Computed values

| crystal | symmetry | functional | result | measured |
|---|---|---|---|---|
| Ni₈Rh₃ | C2/m, #12 | DFT-r2SCAN | density 10.12 g/cm³; energy above competing phases 21 meV/atom; cohesive energy 4.85 eV/atom; states at Fermi level 1.03 per eV per atom | - |
| MgNi₄O₈ | R3̄m, #166 | r2SCAN+U | density 4.76 g/cm³; energy above competing phases 55 meV/atom | - |
| Ca5CuSi3 | P63/mcm | DFT-r2SCAN | density 2.57 g/cm³; energy above competing phases 227 meV/atom; cohesive energy 3.43 eV/atom; states at Fermi level 0.48 per eV per atom | - |
| ScPdCu4 | F-43m | DFT-r2SCAN | density 8.37 g/cm³; energy above competing phases -29 meV/atom; cohesive energy 4.30 eV/atom; states at Fermi level 0.71 per eV per atom | - |
| pseudowollastonite-type strontium metasilicate | - | DFT-r2SCAN | density 3.65 g/cm³; energy above competing phases -57 meV/atom; cohesive energy 6.25 eV/atom | density 3.65 g/cm³ (monoclinic) |
| ScZnGe | P6₃/mmc, #194 | DFT-r2SCAN | density 5.72 g/cm³; energy above competing phases -9 meV/atom; cohesive energy 3.75 eV/atom; states at Fermi level 0.17 per eV per atom | - |
| Be2GeSiP4 | I-4 | DFT-r2SCAN | density 2.95 g/cm³; energy above competing phases 1 meV/atom; cohesive energy 4.11 eV/atom | - |
| ZrTa₂N | P4/nmm, #129 | r2SCAN+rVV10 | density 12.69 g/cm³; energy above competing phases 37 meV/atom; cohesive energy 7.85 eV/atom; states at Fermi level 0.61 per eV per atom | - |
| Al₅Sb₃Te₃ | Pmm2, #25 | DFT-r2SCAN | density 4.29 g/cm³; energy above competing phases 11 meV/atom; cohesive energy 3.34 eV/atom | - |
| sulphotsumoite (Bi₃Te₂S) | - | vdW-DF-cx | density 8.06 g/cm³; energy above competing phases 5 meV/atom; states at Fermi level 0.04 per eV per atom | density 8.13 g/cm³ (sulphotsumoite, calculated from cell, X-ray) |
| PrU2O6 | P-3m1 | DFT-r2SCAN | density 9.58 g/cm³; energy above competing phases 6 meV/atom; states at Fermi level 0.38 per eV per atom | - |
| β-KrF2 | P42/mnm | r2SCAN+D4 | density 3.40 g/cm³; energy above competing phases 13 meV/atom | KrF2 (solid): density 3.24 g/cm³ |